DFT results

1L-PtTe2 in contact with chromium (110) by r2SCAN+rVV10 with HSE06 band edges (remark: the sheet didn't stay whole; this method failed a lab check: a barrier's change between two contacts, against spectra) → n-type SBH 1.04 eV, p-type SBH -0.391 eV
V3Sb (100) (Pm-3n) on top of germanium monosulfide (100) (Pnma), lattice match 2 by r2SCAN+rVV10 with HSE06 band edges (remark: this method failed a lab check: a barrier's change between two metals on one substrate) → n-type SBH 0.977 eV, p-type SBH 0.711 eV
nickel (100) (Fm-3m) on top of zirconia (001) (P4_2/nmc) by r2SCAN+rVV10 with HSE06 band edges (remark: this method failed a lab check: a barrier's change between two metals on one substrate) → n-type SBH 1.26 eV, p-type SBH 4.43 eV; vs experimental value: Ni on ZrO2: Schottky barrier for holes = 3.76 eV (single crystal, (001) face, yttria-stabilised substrate, 0.5 monolayer Al at interface, XPS); Ni on ZrO2 (cubic): Schottky barrier for electrons = 2.04 eV (single crystal, (001) face, yttria-stabilised, about 0.5 monolayer Al at interface, from gap 5.80 eV minus hole barrier, XPS)
hafnium carbide (100) (Fm-3m) on top of AgCd2GaS4 (010) (Pmn2_1) by r2SCAN+rVV10 with HSE06 band edges (remark: this method failed a lab check: a barrier's change between two metals on one substrate) → n-type SBH 0.936 eV, p-type SBH 1.29 eV
1L-ZrS2 in contact with ruthenium aluminide (110) by r2SCAN+rVV10 with HSE06 band edges (remark: the sheet didn't stay whole; this method failed a lab check: a barrier's change between two contacts, against spectra) → n-type SBH 0.595 eV, p-type SBH 1.39 eV
Ti2AlC (0001) (P6_3/mmc) on top of zinc oxide (10-10) (P6_3mc) by r2SCAN+rVV10 with HSE06 band edges (remark: this method failed a lab check: a barrier's change between two metals on one substrate) → n-type SBH 0.0208 eV, p-type SBH 2.50 eV
gold (100) (Fm-3m) on top of cadmium oxide (100) (Fm-3m) by r2SCAN+rVV10 with HSE06 band edges (remark: this method failed a lab check: a barrier's change between two metals on one substrate) → n-type SBH -0.401 eV, p-type SBH 1.28 eV
In2AsP (110)–titanium interface by r2SCAN with HSE06 band edges (remark: this method failed a lab check: a barrier's change between two contacts on one III–V crystal; this method failed a lab check: a barrier's change between two nitrides or other such compounds on Si or Ge) → n-type SBH -0.0114 eV, p-type SBH 0.762 eV
niobium diarsenide (001) (C2/m) on top of magnesium metagermanate (010) (C2/c) by r2SCAN+rVV10 with HSE06 band edges (remark: this method failed a lab check: a barrier's change between two metals on one substrate) → n-type SBH 0.264 eV, p-type SBH 4.32 eV
1L-MoTe2 in contact with titanium nitride (100) by r2SCAN+rVV10 with HSE06 band edges (remark: this method failed a lab check: a barrier's change between two contacts, against spectra) → n-type SBH 0.198 eV, p-type SBH 1.18 eV
terbium monotelluride (100) (Fm-3m) on top of gallium arsenide (110) (F-43m) by r2SCAN+rVV10 with HSE06 band edges (remark: this method failed a lab check: a barrier's change between two metals on one substrate; 4f levels left out) → n-type SBH 0.458 eV, p-type SBH 0.848 eV
aluminum arsenide (001)–zinc interface by r2SCAN with HSE06 band edges (remark: this method failed a lab check: a barrier's change between two contacts on one III–V crystal; this method failed a lab check: a barrier's change between two nitrides or other such compounds on Si or Ge) → n-type SBH 1.02 eV, p-type SBH 0.977 eV
Pm-3m AuZn(110) on C2/c Bi2Se3O10(100) by r2SCAN+rVV10 with HSE06 band edges (remark: this method failed a lab check: a barrier's change between two metals on one substrate) → n-type SBH 1.03 eV, p-type SBH 3.66 eV
cobalt disilicide (110) (Fm-3m) on top of HZO (001) (P-1) [baddeleyite (001)] by r2SCAN+rVV10 with HSE06 band edges (remark: this method failed a lab check: a barrier's change between two metals on one substrate) → n-type SBH 1.80 eV, p-type SBH 3.56 eV
amorphous B0.9Ba0.1O1.45 on GaN by r2SCAN with hybrid band edges (remark: a learned potential made the glass; this method failed a lab check: barrier for electrons) → conduction band discontinuity (B0.9Ba0.1O1.45 relative to GaN) 3.64 eV
lead (110) (Fm-3m) on top of dicalcium silicate (100) (Pnma) by r2SCAN+rVV10 with HSE06 band edges (remark: this method failed a lab check: a barrier's change between two metals on one substrate) → n-type SBH 2.43 eV, p-type SBH 3.50 eV
NiAl(110) on ZrO2(001) (tetragonal zirconia structure) by r2SCAN+rVV10 with HSE06 band edges → n-type SBH 1.03 eV
titanium disilicide (021) (Cmcm) on top of lanthanum bromide (10-10) (P6_3/m) by r2SCAN+rVV10 with HSE06 band edges (remark: this method failed a lab check: a barrier's change between two metals on one substrate) → n-type SBH 1.46 eV, p-type SBH 2.95 eV
SrGa4 (112) (I4/mmm) on top of cesium auride (110) (Pm-3m) by r2SCAN+rVV10 with HSE06 band edges (remark: this method failed a lab check: a barrier's change between two metals on one substrate) → n-type SBH -0.0993 eV, p-type SBH 1.17 eV
1L-α-In2Se3 (tetrahedral indium down) in contact with titanium (10-10) by r2SCAN+rVV10 with HSE06 band edges (remark: the sheet didn't stay whole; this method failed a lab check: a barrier's change between two contacts, against spectra) → n-type SBH 0.406 eV, p-type SBH 1.13 eV
platinum monogermanide (001) (Pnma) on top of hexaindium heptasulfide (100) (P2_1/m) by r2SCAN+rVV10 with HSE06 band edges (remark: this method failed a lab check: a barrier's change between two metals on one substrate) → n-type SBH 0.318 eV, p-type SBH 0.387 eV
YMg (111) (Pm-3m) on top of CaIn2P2 (0001) (P6_3/mmc) by r2SCAN+rVV10 with HSE06 band edges (remark: this method failed a lab check: a barrier's change between two metals on one substrate) → n-type SBH 0.968 eV, p-type SBH 0.174 eV
InGaAs2 (110)–hafnium digermanide interface by r2SCAN with HSE06 band edges (remark: this method failed a lab check: a barrier's change between two contacts on one III–V crystal; this method failed a lab check: a barrier's change between two nitrides or other such compounds on Si or Ge) → n-type SBH -0.186 eV, p-type SBH 0.705 eV
ThIr5 (10-10) (P6/mmm) on top of hafnium oxide (10-1) (P2_1/c) by r2SCAN+rVV10 with HSE06 band edges (remark: this method failed a lab check: a barrier's change between two metals on one substrate) → n-type SBH 1.62 eV, p-type SBH 4.05 eV